Formula; System; Theory; Remark; Result
amorphous form of InGaZnO4; "O atom (bonded to 1 In and 2 Ga; 3.45 Å from the defect) at an O vacancy (charge +2; the missing O was bonded to 2 In and 1 Ga; nearest metals In at 2.3 Å, In at 2.5 Å, Ga at 3.0 Å, In at 3.2 Å and Ga at 3.4 Å)"; r2SCAN; "such values missed their lab check; a learned potential made the glass"; "¹⁷O QCC (C_Q) 4.12 MHz; asymmetry parameter of the nuclear quadrupole interaction 0.28"
non-crystalline SiO2 with 4.1 surface OH groups per square nanometer; "reaction [C2H3O2]* + CoCp2 → C5H5* + [C2H3O2]Co(C5H5) (CoCp2 = bis(cyclopentadienyl)cobalt) at a full inhibitor layer of acetic acid (bound by AcOH + OH* → C2H3O2* + H2O; 3.4 per nm²), 1.45 nm² supercell, gas pressure 10 Pa"; transition-state theory on r2SCAN+rVV10; "not checked against measurements; a higher saddle may lie on the way; from a constrained structure, not a true saddle; one patch of a glass that a learned potential made; the slab has a lower form; with estimated vibrations"; "log10(ν / s⁻¹) of the reaction out of the adsorbed state at 250 °C 10.9; base-10 logarithm of the unimolecular rate constant from the adsorbed state in s⁻¹ at 250 °C -3.6"
Mo(110) (clean surface); ordered monolayer of the amine C18H39N (R-NH2 → RNH2*, R = octadecyl), molecules packed at 4.77 per nm², 1 to a cell; r2SCAN+rVV10 on rev-vdW-DF2 geometries; "this kind of calculation missed its lab check; such changes were mostly too negative"; ΔWF upon coating -2.91 eV
a free-standing (001) film of 3 cation layers cut from polar orthorhombic (Pca21) HfO2; polar axis c, 1×2 cell, with 1 × (O²⁻ added on the positive face and O²⁻ taken off on the negative face) per 52 Å² cell; r2SCAN+rVV10; "not checked against measurements; it may have no barrier to the lower form; only metastable"; "mean cation–O bond length for 2-coordinate O on the positively polarized surface 1.97 Å; average q_Bader of O bound to 2 cations (P+ face) -1.23 e; mean cation–O bond length for 4-coordinate O on the positively polarized surface 2.21 Å; average q_Bader of O bound to 4 cations (P+ face) -1.34 e"
bare (0001) face of ruthenium; "reaction PhSH → S* + C6H5* + H* (in which further bonds part too; PhSH = benzenethiol), 1.01 nm² supercell, gas pressure 10 Pa"; transition-state theory on optB88-vdW//r2SCAN+rVV10; "r2SCAN+rVV10 missed its lab check on sticking probabilities; with estimated vibrations"; base-10 logarithm of the unimolecular rate constant from the adsorbed state in s⁻¹ at 250 °C 8.4